orthorhombic ordered Rb0.5K0.5CO in Cmcm, +3% strain along [010], no Poisson relaxation by DFT (LDA) -> electron effective mass 0.64 m₀
tetragonal AgSbF4 in P4/mmm by LAK -> electron effective mass 0.50 m₀
tetragonal ordered Sr0.5Ca0.5HfO3 in I-42m by r²SCAN+rVV10 -> electron effective mass 0.79 m₀
tetragonal K2Ca2SbBi in P4mm by SCAN+rVV10 -> electron effective mass 0.22 m₀